Relaxed structures from a DFT study of these cases:
- (cyclopentadienyl)tris(dimethylamido)zirconium adsorbed on a full inhibitor layer of butanethiol (bound by BuSH → C4H9S* + ½ H2; 5.6 per nm²) on bare TiN(100)
- the reaction ZrCp(NMe2)3 → Zr(C5H5)(NMe2)2* + NMe2* (ZrCp(NMe2)3 = (cyclopentadienyl)tris(dimethylamido)zirconium) at a full inhibitor layer of butanethiol (bound by BuSH → C4H9S* + ½ H2; 5.6 per nm²) on bare TiN(100)
- the reaction [C4H9S]* + ZrCp(NMe2)3 → NMe2* + [C4H9S]Zr(C5H5)(NMe2)2 (ZrCp(NMe2)3 = (cyclopentadienyl)tris(dimethylamido)zirconium) at a full inhibitor layer of butanethiol (bound by BuSH → C4H9S* + ½ H2; 5.6 per nm²) on bare TiN(100)
- (cyclopentadienyl)tris(dimethylamido)zirconium adsorbed on a full inhibitor layer of butanethiol (bound by BuSH → C4H9S* + ½ H2; 5.6 per nm²), less one molecule per cell, on bare TiN(100)
- the reaction [C4H9S]* + ZrCp(NMe2)3 → NMe2* + [C4H9S]Zr(C5H5)(NMe2)2 (ZrCp(NMe2)3 = (cyclopentadienyl)tris(dimethylamido)zirconium) at a full inhibitor layer of butanethiol (bound by BuSH → C4H9S* + ½ H2; 5.6 per nm²), less one molecule per cell, on bare TiN(100)
- the reaction ZrCp(NMe2)3 → Zr(C5H5)(NMe2)2* + NMe2* (ZrCp(NMe2)3 = (cyclopentadienyl)tris(dimethylamido)zirconium) at a full inhibitor layer of butanethiol (bound by BuSH → C4H9S* + ½ H2; 5.6 per nm²), less one molecule per cell, on bare TiN(100)

They can include metastable forms and reference structures, such as a clean host or a free molecule. Learned potentials proposed many of the starting structures, and made any amorphous part.

A slab (C47H104N83S9Ti80Zr), relaxed in r2SCAN+rVV10 with the first 80 atoms held:
324
Lattice="13.3585 0 0 0 13.3585 0 0 0 32.5" pbc="T T F"
N 0 0 6
N 6.679 0 6
Ti 4.676 0.668 6
Ti 11.355 0.668 6
N 2.672 1.336 6
N 9.351 1.336 6
Ti 0.668 2.004 6
Ti 7.347 2.004 6
N 5.343 2.672 6
N 12.023 2.672 6
Ti 3.34 3.34 6
Ti 10.019 3.34 6
N 1.336 4.008 6
N 8.015 4.008 6
Ti 6.011 4.676 6
Ti 12.691 4.676 6
N 4.008 5.343 6
N 10.687 5.343 6
Ti 2.004 6.011 6
Ti 8.683 6.011 6
N 0 6.679 6
N 6.679 6.679 6
Ti 4.676 7.347 6
Ti 11.355 7.347 6
N 2.672 8.015 6
N 9.351 8.015 6
Ti 0.668 8.683 6
Ti 7.347 8.683 6
N 5.343 9.351 6
N 12.023 9.351 6
Ti 3.34 10.019 6
Ti 10.019 10.019 6
N 1.336 10.687 6
N 8.015 10.687 6
Ti 6.011 11.355 6
Ti 12.691 11.355 6
N 4.008 12.023 6
N 10.687 12.023 6
Ti 2.004 12.691 6
Ti 8.683 12.691 6
Ti 0 0 8.112
Ti 6.679 0 8.112
N 4.676 0.668 8.112
N 11.355 0.668 8.112
Ti 2.672 1.336 8.112
Ti 9.351 1.336 8.112
N 0.668 2.004 8.112
N 7.347 2.004 8.112
Ti 5.343 2.672 8.112
Ti 12.023 2.672 8.112
N 3.34 3.34 8.112
N 10.019 3.34 8.112
Ti 1.336 4.008 8.112
Ti 8.015 4.008 8.112
N 6.011 4.676 8.112
N 12.691 4.676 8.112
Ti 4.008 5.343 8.112
Ti 10.687 5.343 8.112
N 2.004 6.011 8.112
N 8.683 6.011 8.112
Ti 0 6.679 8.112
Ti 6.679 6.679 8.112
N 4.676 7.347 8.112
N 11.355 7.347 8.112
Ti 2.672 8.015 8.112
Ti 9.351 8.015 8.112
N 0.668 8.683 8.112
N 7.347 8.683 8.112
Ti 5.343 9.351 8.112
Ti 12.023 9.351 8.112
N 3.34 10.019 8.112
N 10.019 10.019 8.112
Ti 1.336 10.687 8.112
Ti 8.015 10.687 8.112
N 6.011 11.355 8.112
N 12.691 11.355 8.112
Ti 4.008 12.023 8.112
Ti 10.687 12.023 8.112
N 2.004 12.691 8.112
N 8.683 12.691 8.112
Ti 4.695 0.656 10.212
Ti 11.374 0.672 10.217
N 2.677 1.337 10.233
Ti 0.652 1.997 10.209
Ti 7.363 2.023 10.241
Ti 10.023 3.321 10.247
Ti 5.997 4.661 10.243
Ti 12.7 4.686 10.222
N 10.681 5.347 10.24
Ti 1.981 6.005 10.24
Ti 8.664 6.024 10.21
Ti 4.682 7.335 10.238
Ti 11.338 7.372 10.22
Ti 0.677 8.689 10.223
Ti 7.329 8.678 10.235
Ti 3.331 10.001 10.231
Ti 10.024 10.033 10.221
Ti 12.677 11.345 10.23
Ti 6.028 11.358 10.221
Ti 2.018 12.667 10.201
Ti 8.675 12.7 10.244
N 6.686 0.012 10.268
N 9.361 1.331 10.279
N 5.342 2.666 10.273
N 12.025 2.68 10.259
Ti 3.339 3.361 10.256
N 1.329 4.001 10.274
N 8.016 4.015 10.277
N 3.993 5.346 10.281
N 6.672 6.668 10.273
N 13.344 6.692 10.265
N 2.673 7.999 10.273
N 9.337 8.031 10.262
N 5.336 9.353 10.269
N 12.024 9.351 10.264
N 1.331 10.685 10.263
N 8.02 10.684 10.269
N 4.019 12.005 10.256
N 10.683 12.036 10.268
N 0.012 13.342 10.261
N 4.623 0.62 12.247
N 11.446 0.695 12.245
Ti 2.692 1.335 12.213
N 0.712 1.938 12.244
Ti 10.678 5.348 12.222
N 8.724 6.055 12.242
N 2.079 12.699 12.22
N 7.42 2.037 12.298
N 5.94 4.64 12.309
N 12.651 4.744 12.287
N 1.907 5.981 12.296
N 11.276 7.341 12.278
N 4.725 7.373 12.272
N 0.718 8.71 12.263
N 7.275 8.652 12.292
N 3.274 9.98 12.292
N 10.075 10.058 12.256
N 12.631 11.329 12.298
N 6.073 11.386 12.253
N 8.621 12.667 12.298
Ti 6.667 0.039 12.369
Ti 9.39 1.334 12.387
Ti 5.348 2.664 12.386
Ti 12.061 2.667 12.375
N 3.325 3.327 12.445
N 10.036 3.346 12.423
Ti 1.275 3.999 12.364
Ti 8.023 4.025 12.394
Ti 3.972 5.333 12.398
Ti 6.691 6.645 12.379
Ti 13.324 6.724 12.367
Ti 2.684 7.981 12.371
Ti 9.327 8.058 12.368
Ti 12.031 9.339 12.375
Ti 5.336 9.369 12.377
Ti 1.332 10.707 12.37
Ti 8.026 10.68 12.374
Ti 4.031 11.98 12.355
Ti 10.685 12.053 12.377
Ti 0.035 13.319 12.365
S 10.297 0.109 14.495
S 6.062 1.458 14.533
S 13.29 2.994 14.537
S 7.665 5.41 14.549
S 3.59 6.698 14.527
S 12.914 8.171 14.543
S 8.912 9.476 14.509
S 4.928 10.793 14.509
S 0.983 12.176 14.487
H 3.906 0.401 14.727
H 12.003 4.978 14.943
H 1.4 5.872 15.124
H 2.756 9.942 15.138
H 8.102 12.654 15.082
H 10.37 3.179 15.243
H 5.522 4.553 15.235
H 10.716 7.408 15.234
H 6.734 8.658 15.167
H 12.165 11.457 15.242
C 4.583 0.905 15.43
H 3.587 2.814 15.411
C 12.276 4.109 15.554
C 9.025 12.862 15.634
C 2.342 6.017 15.665
C 11.666 7.604 15.746
C 7.686 8.822 15.685
C 3.704 10.103 15.664
C 13.131 11.63 15.727
C 6.471 4.734 15.751
H 2.698 5.034 15.986
H 8.051 7.844 16.006
H 4.077 9.119 15.961
H 9.377 11.91 16.038
H 4.898 0.137 16.142
H 1.942 1.076 16.097
C 3.858 2.038 16.141
C 11.033 3.402 16.085
H 6.854 3.763 16.074
H 0.123 10.669 16.111
H 12.025 6.66 16.156
H 8.402 1.446 16.296
H 12.662 0.251 16.414
H 12.909 4.467 16.37
H 11.328 2.431 16.498
H 1.75 7.898 16.488
H 11.022 9.519 16.49
H 7.071 10.702 16.52
H 5.87 6.62 16.582
H 3 11.919 16.568
C 8.772 0.514 16.739
C 2.599 1.538 16.841
H 10.054 5.203 16.772
C 13.013 12.661 16.839
H 4.535 2.513 16.861
H 1.581 3.439 16.855
C 6.269 5.664 16.938
C 2.152 6.948 16.854
C 11.477 8.603 16.879
C 7.506 9.761 16.87
C 3.502 10.997 16.879
C 10.271 4.196 17.147
H 9.715 0.754 17.244
H 6.862 13.025 17.232
H 9.296 3.717 17.294
H 3.132 7.168 17.291
H 12.461 8.881 17.273
H 8.49 10.004 17.288
H 4.478 11.288 17.286
H 0.65 12.855 17.254
H 7.241 5.877 17.401
H 4.358 4.859 17.52
H 0.27 6.126 17.484
H 1.731 9.98 17.54
H 2.869 0.746 17.55
C 1.842 2.645 17.557
H 9.633 7.779 17.63
H 5.646 8.923 17.552
H 11.083 12.031 17.553
C 7.768 13.351 17.756
C 1.235 6.383 17.933
H 0.904 2.279 17.985
C 5.327 5.075 17.985
C 10.63 8.031 18.011
C 6.633 9.159 17.966
C 2.691 10.298 17.963
C 12.084 12.213 17.96
H 8.175 12.458 18.242
H 6.923 1.898 18.335
H 5.723 4.109 18.324
H 1.655 5.446 18.315
H 11.074 7.088 18.348
H 7.062 8.202 18.283
H 3.209 9.377 18.256
H 2.435 3.087 18.365
H 11.963 4.773 18.403
H 12.431 11.252 18.357
C 10.997 4.268 18.485
H 11.69 0.852 18.707
H 0.574 8.291 18.73
C 7.408 1.034 18.801
H 11.188 3.265 18.877
H 4.656 6.931 18.897
H 10.093 9.945 18.889
H 6.045 11.035 18.897
H 1.893 12.066 18.929
C 1.009 7.354 19.085
C 12.011 13.236 19.086
H 10.409 4.809 19.23
C 5.123 5.986 19.189
C 10.51 8.982 19.195
C 6.481 10.072 19.176
C 2.45 11.164 19.188
H 8.298 1.399 19.323
H 6.726 0.625 19.549
H 4.443 1.436 19.499
H 12.992 0.011 19.552
H 1.95 7.601 19.583
H 11.491 9.178 19.637
H 7.452 10.272 19.637
H 3.391 11.488 19.642
H 6.078 6.231 19.662
H 1.796 1.284 19.782
H 0.334 6.933 19.834
H 4.492 5.51 19.944
H 5.837 9.623 19.935
H 11.309 12.932 19.866
H 0.534 4.098 19.984
H 9.868 8.571 19.976
H 1.878 10.629 19.951
C 3.922 1.022 20.352
C 2.522 0.943 20.501
H 6.106 2.61 20.565
H 0.288 2.548 20.809
H 6.64 4.268 20.835
C 0.519 3.602 20.968
H 2.12 5.757 21.03
C 6.319 3.343 21.338
C 4.515 0.478 21.518
H 13.043 4.044 21.534
H 5.573 0.408 21.724
N 1.768 3.764 21.672
C 2.241 0.351 21.751
H 7.184 2.984 21.919
C 2.019 5.167 21.95
H 1.259 0.164 22.162
N 5.167 3.571 22.182
Zr 3.329 2.585 22.322
C 3.474 0.061 22.382
H 2.942 5.301 22.524
H 1.203 5.611 22.542
H 5.64 5.59 22.633
C 5.471 4.624 23.136
H 3.599 12.972 23.357
H 6.386 4.394 23.705
H 4.661 4.753 23.857
N 2.988 2.674 24.355
H 1.021 3.381 24.376
H 4.928 1.936 24.694
C 1.768 2.985 25.065
C 4.007 2.159 25.244
H 1.342 2.099 25.561
H 3.688 1.235 25.754
H 1.944 3.736 25.85
H 4.265 2.889 26.026

A slab (C47H104N83S9Ti80Zr), relaxed in r2SCAN+rVV10 with the first 80 atoms held:
324
Lattice="13.3585 0 0 0 13.3585 0 0 0 32.5" pbc="T T F"
N 0 0 6
N 6.679 0 6
Ti 4.676 0.668 6
Ti 11.355 0.668 6
N 2.672 1.336 6
N 9.351 1.336 6
Ti 0.668 2.004 6
Ti 7.347 2.004 6
N 5.343 2.672 6
N 12.023 2.672 6
Ti 3.34 3.34 6
Ti 10.019 3.34 6
N 1.336 4.008 6
N 8.015 4.008 6
Ti 6.011 4.676 6
Ti 12.691 4.676 6
N 4.008 5.343 6
N 10.687 5.343 6
Ti 2.004 6.011 6
Ti 8.683 6.011 6
N 0 6.679 6
N 6.679 6.679 6
Ti 4.676 7.347 6
Ti 11.355 7.347 6
N 2.672 8.015 6
N 9.351 8.015 6
Ti 0.668 8.683 6
Ti 7.347 8.683 6
N 5.343 9.351 6
N 12.023 9.351 6
Ti 3.34 10.019 6
Ti 10.019 10.019 6
N 1.336 10.687 6
N 8.015 10.687 6
Ti 6.011 11.355 6
Ti 12.691 11.355 6
N 4.008 12.023 6
N 10.687 12.023 6
Ti 2.004 12.691 6
Ti 8.683 12.691 6
Ti 0 0 8.112
Ti 6.679 0 8.112
N 4.676 0.668 8.112
N 11.355 0.668 8.112
Ti 2.672 1.336 8.112
Ti 9.351 1.336 8.112
N 0.668 2.004 8.112
N 7.347 2.004 8.112
Ti 5.343 2.672 8.112
Ti 12.023 2.672 8.112
N 3.34 3.34 8.112
N 10.019 3.34 8.112
Ti 1.336 4.008 8.112
Ti 8.015 4.008 8.112
N 6.011 4.676 8.112
N 12.691 4.676 8.112
Ti 4.008 5.343 8.112
Ti 10.687 5.343 8.112
N 2.004 6.011 8.112
N 8.683 6.011 8.112
Ti 0 6.679 8.112
Ti 6.679 6.679 8.112
N 4.676 7.347 8.112
N 11.355 7.347 8.112
Ti 2.672 8.015 8.112
Ti 9.351 8.015 8.112
N 0.668 8.683 8.112
N 7.347 8.683 8.112
Ti 5.343 9.351 8.112
Ti 12.023 9.351 8.112
N 3.34 10.019 8.112
N 10.019 10.019 8.112
Ti 1.336 10.687 8.112
Ti 8.015 10.687 8.112
N 6.011 11.355 8.112
N 12.691 11.355 8.112
Ti 4.008 12.023 8.112
Ti 10.687 12.023 8.112
N 2.004 12.691 8.112
N 8.683 12.691 8.112
Ti 4.695 0.656 10.212
Ti 11.373 0.671 10.219
N 2.678 1.337 10.234
Ti 0.653 1.998 10.209
Ti 7.362 2.022 10.243
Ti 10.022 3.322 10.247
Ti 5.997 4.661 10.245
Ti 12.7 4.685 10.222
N 10.681 5.347 10.241
Ti 1.982 6.005 10.241
Ti 8.664 6.024 10.213
Ti 4.681 7.335 10.24
Ti 11.338 7.373 10.221
Ti 0.677 8.689 10.224
Ti 7.33 8.678 10.236
Ti 3.332 10.001 10.231
Ti 10.024 10.033 10.224
Ti 12.677 11.345 10.231
Ti 6.028 11.357 10.223
Ti 2.018 12.667 10.202
Ti 8.676 12.7 10.245
N 6.686 0.011 10.268
N 9.361 1.332 10.28
N 5.342 2.666 10.273
N 12.025 2.68 10.261
Ti 3.339 3.361 10.256
N 1.329 4.002 10.274
N 8.016 4.014 10.278
N 3.994 5.345 10.281
N 6.671 6.669 10.273
N 13.344 6.692 10.266
N 2.672 8 10.272
N 9.338 8.03 10.262
N 5.336 9.352 10.269
N 12.024 9.352 10.265
N 1.331 10.685 10.264
N 8.02 10.684 10.269
N 4.019 12.005 10.256
N 10.683 12.036 10.269
N 0.011 13.343 10.26
N 4.623 0.62 12.247
N 11.445 0.696 12.249
Ti 2.692 1.335 12.213
N 0.712 1.936 12.243
Ti 10.678 5.347 12.223
N 8.724 6.053 12.248
N 2.079 12.699 12.221
N 7.419 2.037 12.3
N 5.94 4.64 12.308
N 12.652 4.744 12.286
N 1.908 5.982 12.298
N 11.279 7.34 12.282
N 4.725 7.372 12.274
N 0.718 8.71 12.262
N 7.275 8.652 12.292
N 3.275 9.981 12.293
N 10.075 10.058 12.261
N 12.632 11.331 12.299
N 6.073 11.385 12.254
N 8.622 12.667 12.299
Ti 6.667 0.038 12.369
Ti 9.388 1.335 12.389
Ti 5.347 2.663 12.384
Ti 12.058 2.668 12.373
N 3.324 3.328 12.445
N 10.037 3.347 12.426
Ti 1.276 3.998 12.367
Ti 8.022 4.024 12.395
Ti 3.971 5.336 12.399
Ti 6.691 6.645 12.377
Ti 13.325 6.725 12.366
Ti 2.684 7.983 12.371
Ti 9.329 8.055 12.37
Ti 12.03 9.341 12.377
Ti 5.336 9.368 12.377
Ti 1.332 10.708 12.369
Ti 8.027 10.677 12.372
Ti 4.032 11.98 12.355
Ti 10.686 12.057 12.379
Ti 0.036 13.32 12.365
S 10.288 0.109 14.505
S 6.058 1.46 14.534
S 13.305 3.005 14.533
S 3.587 6.713 14.531
S 12.923 8.194 14.548
S 8.912 9.451 14.512
S 4.93 10.796 14.512
S 0.984 12.188 14.489
S 7.647 5.396 14.554
H 3.902 0.401 14.738
H 11.996 4.985 14.884
H 8.106 12.595 15.049
H 1.395 5.907 15.145
H 5.475 4.589 15.21
H 6.737 8.613 15.157
H 2.755 9.959 15.154
H 10.739 7.432 15.274
H 12.165 11.48 15.253
C 4.58 0.91 15.436
H 3.573 2.814 15.411
H 10.451 3.146 15.541
C 12.348 4.175 15.537
C 9.016 12.816 15.618
C 6.426 4.731 15.734
C 2.342 6.041 15.68
C 7.686 8.782 15.679
C 3.707 10.118 15.675
C 13.133 11.655 15.735
C 11.693 7.636 15.773
H 6.776 3.743 16.042
H 2.692 5.055 15.997
H 8.057 7.804 15.998
H 4.075 9.135 15.978
H 9.386 11.864 16.008
H 1.945 1.076 16.13
C 3.857 2.046 16.144
H 0.123 10.697 16.127
H 4.899 0.149 16.152
H 12.063 6.697 16.186
H 8.325 1.362 16.31
C 11.184 3.515 16.267
H 13.036 4.621 16.26
H 12.672 0.285 16.403
H 1.756 7.921 16.514
H 11.062 9.561 16.502
H 7.049 10.65 16.517
H 5.837 6.606 16.594
H 3.021 11.948 16.566
C 8.715 0.434 16.74
H 10.113 5.332 16.698
H 11.554 2.633 16.803
C 13.016 12.697 16.838
C 2.607 1.547 16.863
H 4.538 2.53 16.852
H 1.579 3.443 16.872
C 6.246 5.649 16.934
C 2.169 6.973 16.873
C 11.51 8.644 16.9
C 7.494 9.714 16.867
C 3.515 11.024 16.884
C 10.519 4.476 17.248
H 6.829 12.862 17.155
H 9.641 0.692 17.268
H 3.157 7.198 17.291
H 12.495 8.919 17.294
H 8.474 9.967 17.287
H 4.495 11.308 17.287
H 0.652 12.887 17.257
H 8.613 3.457 17.404
H 7.226 5.86 17.379
H 5.638 8.862 17.544
H 11.081 12.076 17.545
H 2.889 0.764 17.577
C 1.854 2.658 17.578
H 4.353 4.828 17.554
H 0.301 6.144 17.558
H 9.662 7.828 17.648
H 1.732 10.037 17.56
C 7.705 13.21 17.716
H 11.283 4.873 17.929
H 0.925 2.289 18.023
C 5.331 5.046 17.997
C 1.279 6.408 17.976
C 10.653 8.092 18.035
C 6.624 9.1 17.959
C 2.699 10.344 17.977
C 12.079 12.264 17.958
C 9.407 3.825 18.058
H 8.132 12.32 18.191
H 6.782 1.712 18.324
H 5.742 4.081 18.32
H 7.059 8.144 18.269
H 3.205 9.418 18.274
H 2.457 3.11 18.373
H 1.714 5.474 18.351
H 11.095 7.158 18.398
H 12.424 11.308 18.37
H 9.784 2.973 18.63
H 11.667 0.909 18.681
C 7.265 0.842 18.78
H 8.96 4.53 18.764
H 0.626 8.315 18.782
H 4.664 6.888 18.94
H 10.099 10.023 18.867
H 6.021 10.963 18.907
H 1.935 12.134 18.934
C 1.081 7.384 19.128
C 11.995 13.299 19.071
C 5.149 5.947 19.213
C 10.515 9.068 19.197
C 6.467 10.002 19.177
C 2.476 11.223 19.197
H 8.116 1.208 19.361
H 12.973 0.086 19.538
H 6.557 0.384 19.474
H 4.415 1.432 19.517
H 2.035 7.643 19.594
H 11.489 9.276 19.648
H 7.437 10.208 19.638
H 3.424 11.531 19.647
H 6.115 6.199 19.662
H 1.777 1.383 19.885
H 0.435 6.963 19.902
H 5.828 9.54 19.933
H 11.293 12.998 19.853
H 4.544 5.459 19.982
H 9.863 8.67 19.978
H 1.896 10.703 19.964
H 0.607 4.227 20.133
C 3.909 1.042 20.388
H 6.153 2.527 20.523
C 2.512 1.016 20.582
H 6.74 4.178 20.734
H 0.358 2.694 20.99
C 0.625 3.743 21.123
H 2.268 5.864 21.114
C 6.42 3.271 21.27
C 4.519 0.48 21.537
H 5.58 0.37 21.706
H 13.19 4.214 21.723
C 2.251 0.441 21.845
H 7.302 2.901 21.819
N 1.909 3.876 21.767
C 2.208 5.271 22.037
N 5.313 3.542 22.16
H 1.277 0.293 22.289
C 3.493 0.107 22.437
Zr 3.443 2.636 22.373
H 3.168 5.379 22.552
H 5.859 5.552 22.575
H 1.44 5.73 22.679
C 5.689 4.593 23.092
H 3.632 13.014 23.408
H 6.624 4.342 23.618
H 4.916 4.745 23.848
N 3.186 2.76 24.417
H 1.278 3.607 24.504
H 5.075 1.878 24.682
C 2.023 3.168 25.17
C 4.201 2.181 25.269
H 1.553 2.322 25.698
H 3.835 1.293 25.81
H 2.284 3.915 25.935
H 4.552 2.9 26.026
